Computed values

Compound	Symmetry	System	Method	Remark	Defect formation energy [eV]
IrInO4	I41md	neutral In vacancy, 24-atom cell, from the pure elements	r2SCAN	-	6.79
In2 S1	R-3m	neutral In-site vacancy (3-fold site), 24-atom cell, In-rich	HSE06	doubtful: it includes the strain energy of another functional's geometry	-0.13
Ag4 La1 Sn1	F-43m	neutral Sn-site vacancy, 24-atom cell, from the pure elements	PBEsol	-	0.75
Ba2ScBiO6	R-3	neutral Ba vacancy, 30-atom cell, from the pure elements	r2SCAN	doubtful: it includes the strain energy of another functional's geometry	10.04
Sn4GeSi3	P1	neutral Sn vacancy (next to 2 Si and 2 Sn), 32-atom cell, from the pure elements	MACE-MPA-0 (machine-learned potential)	-	0.75
Ag3 Pd1	Pmmn	neutral antisite Pd on the Ag sublattice (site 2 of 2), 32-atom cell, Pd-rich	HSE06	doubtful: it includes the strain energy of another functional's geometry	-0.30
C2 Cr1 Ti1	P63/mmc	neutral C-site vacancy, 32-atom cell, from the pure elements	MS1	doubtful: it includes the strain energy of another functional's geometry	0.76
Ba2 P1 Sb2 Sc2	I4/mmm	neutral antisite P on the Sb sublattice, 35-atom cell, from the pure elements	PBEsol	-	0.32
Al16 Ir7 Ti6	Fm-3m	neutral O interstitial defect, 29-atom cell, from the pure elements	PBEsol	doubtful	-5.02
Au1 In1 Pd2	P4/mmm	neutral Au-site vacancy, 32-atom cell, from the pure elements	PET-OMAD-S (machine-learned potential)	-	1.27
Pb4 S3 Se2 Sn1	Imm2	neutral antisite Sn on the S sublattice (site 3 of 3), 30-atom cell, from the pure elements	PBEsol	-	2.61
Cd6 S4 Se1 Te1	R3	neutral Cd-site vacancy (next to 4 S), 24-atom cell, from the pure elements	PBEsol	-	3.74
Sc6 Se8 Zr1	I4/mmm	neutral interstitial Zr, 30-atom cell, from the pure elements	PBEsol	doubtful	0.31
Bi1 Ca1 Co1 La2	P4/mmm	neutral interstitial Bi, 30-atom cell, from the pure elements	r²SCAN+rVV10	-	1.69
In2Au4SbBi	I4/mmm	neutral Au-on-Sb antisite, 32-atom cell, from the pure elements	HSE06	doubtful: it includes the strain energy of another functional's geometry	0.58
ordered Hf0.5Zr0.5S0.75Se1.25	P1	neutral interstitial Zr, 48-atom cell, from the pure elements	HSE06+D3(BJ)	doubtful: it includes the strain energy of another functional's geometry	-1.73
ordered Sn0.25Ge0.75Se0.25Te0.75	R3m	neutral Te-site vacancy (next to 6 Ge), 32-atom cell, from the pure elements	HSE06	doubtful: it includes the strain energy of another functional's geometry	2.19
orthorhombic CaH2	-	neutral Ca-site vacancy, 24-atom cell, Ca-rich	WC	-	4.16
Ge6 Si5 Sn1	P2	neutral interstitial Si, 24-atom cell, from the pure elements	LDA	doubtful: it includes the strain energy of another functional's geometry	3.13
Ge13 Si1	R3	neutral Ge-site vacancy (site 5 of 5), 42-atom cell, Si-rich	r²SCAN+SOC	doubtful: it includes the strain energy of another functional's geometry	3.13
CrAlF6	P-31c	neutral F vacancy, 48-atom cell, from the pure elements	PBEsol	-	4.97
Sc2CuGa2	P4/mbm	neutral Sc vacancy, 30-atom cell, from the pure elements	PBEsol	-	3.23
YLuO3	R3c	neutral Lu vacancy, 30-atom cell, from the pure elements	HSE06	-	14.12
LuCu2O4	I41/a	neutral F interstitial, 28-atom cell, from the pure elements	AM05	doubtful: it includes the strain energy of another functional's geometry	0.48
Ba2 Bi1 Nb1 O6	I4/m	neutral Nb-site vacancy, 40-atom cell, from the pure elements	MACE-MPA-0 (machine-learned potential)	-	10.18
LaYPd2	P4/mmm	neutral H interstitial, 32-atom cell, from the pure elements	r2SCAN	-	-0.39
BaSrCa2Pt	P4/mmm	neutral B interstitial, 30-atom cell, from the pure elements	PBEsol	-	1.59
Ba1 O8 Si2 U1	Cmcm	neutral O-site vacancy (site 3 of 5), 24-atom cell, from the pure elements	r2SCAN	doubtful: it includes the strain energy of another functional's geometry	3.37
Ca4Cu	Pm-3m	neutral Ca vacancy (12-fold site), 40-atom cell, Cu-rich	HSE06	doubtful: it includes the strain energy of another functional's geometry	0.81
Cs2 Li1 O4 P1	Cmc21	neutral Cs-site vacancy (7-fold site), 32-atom cell, from the pure elements	HSE06	doubtful: it includes the strain energy of another functional's geometry	4.76
Au4 Ta1	C2/m	neutral Au-site vacancy (site 2 of 2), 30-atom cell, Au-rich	HSE06	doubtful: it includes the strain energy of another functional's geometry	0.81
RbO8	P4/mmm	neutral Rb vacancy, 36-atom cell, O-rich	LDA	doubtful: it includes the strain energy of another functional's geometry	-1.90